DFT results

* Hf₂Ni₂GaSb (space group I4̄2d): Meep, on r2SCAN with the gap of HSE06 wire-grid extinction ratio at 365 nm 53.9 dB, wire-grid transmittance at 365 nm 58 %
* GaAlBi₂ (space group I4̄2d), gap: HSE06, wavelength: 365, period: 100, width: 30, height: 150: an index that was given by hand (remark: a lower bound, with an index that was given by hand) wire-grid extinction ratio at 365 nm 67.6 dB